Simulation summary

Compound; System; Theory; Remark; Result
hydrolytic cleavage of the germanium–oxygen bond of the GeO2 model compound Ge(OH)3-OGe(OH)3 by H3O⁺ in aqueous acid; 4 additional explicit H₂O, etchant at 1 mol L⁻¹, associative reaction path; ωB97M-V/SMD//B3LYP-D4; "this method missed its lab check; probably too high, as the hydronium must stay beside the bond"; free energy of the product complex with respect to the isolated reactants at 25 °C 31.0 kJ/mol
Lu + Re system (two neutral atoms in free space); lowest-energy state found, zero impact parameter, as a function of c.m. collision energy; scalar-relativistic PBE0; "not checked against measurements; lacks spin-orbit coupling, which matters here"; "minimum interatomic separation R_min in a collision at 1 eV 1.888 Å; minimum interatomic separation R_min in a collision at 3 eV 1.791 Å; minimum interatomic separation R_min in a collision at 10 eV 1.617 Å; minimum interatomic separation R_min in a collision at 30 eV 1.418 Å; minimum interatomic separation R_min in a collision at 100 eV 1.184 Å"